monoclinic Ba12Pd5Au (C2/m) | r2SCAN+rVV10 | theoretical Eg (with SOC) 0.00 eV
monoclinic Ca4AuIn (P2_1/m) | DFT-r2SCAN | theoretical Eg (with SOC) 0.00 eV
trigonal K2Hg2SbAs (P3m1) | DFT-HSE06 | theoretical Eg (with SOC) 0.00 eV
Pt3GeBi2 (Cmcm) | DFT-r2SCAN | theoretical Eg (with SOC) 0.00 eV
orthorhombic LaPt (Pnma) | DFT-r2SCAN | theoretical Eg (with SOC) 0.00 eV; vs experiment: LaPt (Cmcm): band gap 0 eV (a metal, no gap)
rhombohedral Sb2Po2Se (R-3m) | DFT-HSE06 | theoretical Eg (with SOC) 0.00 eV
tetragonal La2Pt3AgAl4 (P-4m2) | DFT-r2SCAN | theoretical Eg (with SOC) 0.00 eV
tetragonal RhPd2Pt9 (P4/mmm) | DFT-r2SCAN | theoretical Eg (with SOC) 0.00 eV